Simulation summary

Q: What does DFT (r2SCAN) give for orthorhombic Ti4TaV3Mn2 [Amm2] (+2% uniaxial strain along [100]) (remark: without LO-TO splitting)?
A: The highest Γ-point phonon frequency is 318 cm^-1.

Task: estimate the B1WC result for MgSO4 [I-4] (-0.5% uniaxial strain along [001]).
Answer: theoretical minimum direct band gap 7.446 eV, strain energy per atom 0.026 meV atom⁻¹ and stress along the uniaxial loading direction (positive for tension) -0.096 GPa

Task: estimate the vdW-DF result for hexagonal Ta2P3 [P-6m2] (remark: without LO-TO splitting).
Answer: highest Γ-point phonon frequency 489 cm^-1

Q: What does DFT-LDA give for orthorhombic NbTi3N4 [Pmmm] (on the lattice of HfTi3N4)?
A: The N(E) within ~0.2 eV of EF is 0.425 states/eV per atom.

Q: What does DFT (PBEsol) give for orthorhombic Hf4C3O [Cmmm] (remark: without LO-TO splitting)?
A: The highest Γ-point phonon frequency is 679 cm^-1.

Task: estimate the PET-OMAD-S (machine-learned potential) result for rhombohedral In3Ga2N4As [R3m] (+0.75% uniaxial strain along [0001]).
Answer: strain energy per atom 0.518 meV atom⁻¹ and stress along the uniaxial loading direction (positive for tension) 1.391 GPa

Q: What does r2SCAN+D3(BJ) give for trigonal HfZr3Se6Te2 [P3m1]?
A: The lowest Γ-point phonon frequency excluding acoustic modes (imaginary reported as negative) is 15.65 cm^-1.

Q: What does r2SCAN+SOC give for tetragonal LaAg3Ga [I4mm]?
A: The N(E) within ~0.2 eV of EF is 0.660 states/eV per atom.

Q: What does HISS give for rhombohedral InGa2BSb4 [R3m]?
A: The theoretical E_gap is 0.0 eV.

Task: estimate the rev-vdW-DF2 result for monoclinic K2PbBr4 [C2/m] (remark: doubtful: it relaxed to a cell whose proportions differ from the given one's by over 8%).
Answer: lowest Γ-point phonon frequency excluding acoustic modes (imaginary reported as negative) 37.59 cm^-1

Q: What does DFT (PBEsol) give for monoclinic Pb2Zn2STe2Se [Pm]?
A: The bulk modulus B0 is 36 GPa.

Q: What does DFT (r2SCAN) give for cubic Ba2RuBO6 [Fm-3m] (remark: not the ground state)?
A: The magnetization M is 0.3 μB per atom.

Q: What does vdW-DF-cx give for La6Tl3In [Pmm2]?
A: The V/N is 32 Å^3/atom.

Task: estimate the r2SCAN+SOC result for tetragonal Cr2CoAl3 [P4/mmm] (remark: not the ground state).
Answer: magnetization M 1.1 μB per atom

Q: What does HSE12s give for AcSeBr [P4/nmm]?
A: The theoretical E_gap is 3.5 eV.

Q: What does DFT (r2SCAN) give for monoclinic PbWO5 [Cm]?
A: The mean distance between the lead site and the 5 closest atoms is 2.139 Å.